[DFT-PBEsol] orthorhombic Hg4ZnSe4Te [Imm2] (remark: without LO-TO splitting): highest optical phonon frequency at Γ = 189 cm⁻¹
[DFT-HSE06] hexagonal MnCu4In(10-10) slab [P6_3mc], 12.7 Å thick: theoretical band gap = 0.00 eV
[DFT-HSE06] orthorhombic Ta3B4 [Immm]: DOS within ~0.4 eV of EF = 0.232 states/eV per atom
[DFT-r2SCAN] Zr2AuAg [I4/mmm], (100) surface, 10.6 Å film: DOS within ~0.2 eV of EF = 1.194 states/eV per atom
[PET-OMat-S (machine-learned potential)] orthorhombic La2PtNiZn4 [Amm2]: formation energy per atom = -0.56 eV per atom
[DFT-HSE06] copper indium sulfide, thin film exposing the (010) face, thickness t ≈ 8 Å (ordered-cell indices), O substitution at the outermost S sites: valence band maximum below the vacuum level = 5.44 eV
[DFT-PBEsol] rhombohedral Y5Zr3N8 [R-3m], neutral N vacancy (next to 3 Y and 3 Zr), 32-atom supercell: DOS within ~0.4 eV of EF = 0.238 states/eV per atom
[HSEsol] Mn3Rh, thin film exposing the (111) face, ~8 Å thick, outermost Mn replaced by Ir: vacuum work function = 5.30 eV
[DFT-PBEsol] tetragonal VCo4Al5(101) slab [P4/mmm], 5.5 Å thick: net magnetic moment μ = 0.29 Bohr magnetons per atom
[DFT-HSE06] cubic Sc6Al2O(111) slab [Fm-3m], 5.1 Å thick: vacuum work function = 4.09 eV
[DFT-PBEsol] NaAlSe2 [C2/c], Sb substituting for Se, 1 in 16: total spin magnetic moment of the cell = 0.999 μ_B, largest local spin magnetic moment μ_spin = 0.255 μ_B
[DFT-r2SCAN] rhombohedral Ti2V3Fe [R-3m]: lattice constant a = 5.034 Å, lattice parameter c = 11.49 Å